First-principles data

compound	case	theory	remark	result
splitting of chemisorbed CHOH into adsorbed COH and a hydrogen adatom on Al-terminated Ni₂Al₃(101̄1)	-	rev-vdW-DF2	this method missed its lab check	intrinsic activation energy of the surface step, from the adsorbed reactant 1.50 eV
vacant O site near the boundary between non-crystalline Y₂O₃ and non-crystalline SiO₂	5.3 Å from interface 1 in a-Y₂O₃, coordinated by 3 Y	HSE06 hybrid DFT	one site in one model; a lower structure may be missing; this method missed its lab check	Fermi level above the amorphous Y₂O₃ VBM at which charge states +2 and +1 have equal formation energy 3.53 eV; Ec − E(+2/+1), amorphous Y₂O₃ 1.62 eV; Fermi level above the amorphous SiO₂ VBM at which charge states +2 and +1 have equal formation energy 5.15 eV; Ec − E(+2/+1), amorphous SiO₂ 2.32 eV